DFT results

- monoclinic intermetallic La4Cu2In5 (P2/m): DFT (r2SCAN) ⟨V_Bader⟩(La) 24.7 Å3, ⟨V_Bader⟩(Cu) 21.4 Å3, ⟨V_Bader⟩(In) 31.5 Å3
- Cu2C4N2H4SI2 (P-1): r2SCAN+rVV10 enthalpy of formation -0.08 eV/atom
- monoclinic intermetallic Zr2Pd3Au4 (C2/m): DFT (r2SCAN) elastic constant C11 249 GPa, elastic constant C12 140 GPa, elastic constant C13 117 GPa, elastic constant C22 222 GPa, elastic constant C23 156 GPa, elastic constant C33 228 GPa
- orthorhombic calcium palladium silicide Ca3PdSi3 (Cmcm): DFT (r2SCAN) ⟨V_Bader⟩(Ca) 14.4 Å3, ⟨V_Bader⟩(Pd) 26.0 Å3, ⟨V_Bader⟩(Si) 26.9 Å3